Computed values

compound	space group	system	method	remark	result
PtAg₃	#221	uniaxial ε_[111] = +3%, ε⊥ = 0	EAM (force field)	without LO-TO splitting	highest Γ-point phonon frequency 187 cm^-1
Ta₅Mo₃	#25	-	PBEsol	-	resistivity ρ at 300 K 8.1 μΩ-cm
YMn₂Sn₂	#139	-	BEEF-vdW	not the ground state	magnetic moment 1.39 Bohr magnetons per atom
LiLa₂AuO₂Te₂	#115	-	HSE06	-	calculated band gap 2.05 eV
ZrZn₂Ge	#139	-	PBEsol	-	ab-plane ρ × λ 13.41 10⁻¹⁶ Ω m²; ρλ figure of merit for c-axis transport 12.46 10⁻¹⁶ Ω m²
SrAgLiSi₂	#119	-	SevenNet-l3i5 (machine-learned potential)	-	elastic stiffness c44 33.34 GPa; Poisson's ratio from the Hill-averaged bulk and shear moduli 0.290; isotropic aggregate VP 4.506 km/s; S-wave velocity of the polycrystalline material 2.450 km/s; Debye temperature (elastic) 297.5 K
BaPt₄Au	#187	-	HSE06	-	E_f -0.55 eV per atom
TiAgF₆	#2	(001) biaxial strain, ε∥ = +1.5%, ε⊥ = 0	PBEsol	without LO-TO splitting	highest Γ-point phonon frequency 618 cm^-1
KBaSb	#194	-	r2SCAN	-	hole eff. mass (directional harmonic avg.) 0.199 m_e; G_Hill 13.24 GPa; modulus of elasticity (Hill average) 33.33 GPa; elastic stiffness c11 48.92 GPa; elastic stiffness c12 29.21 GPa
ordered Mg₀.₅Zn₀.₅O	#65	-	PBEsol	-	min. optical phonon freq. at Γ (imag. as negative) 62.84 cm^-1; average κL at room temperature 26.32 W/(m K); average κL at room temperature (isotopically pure) 27.92 W/(m K)
Co₂PdSn₄	#166	-	HSE03	-	DOS near EF (about ±0.2 eV) 0.430 states/eV per atom
Sc₄PAsBi₂	#10	-	HSE06	-	compression modulus 80 GPa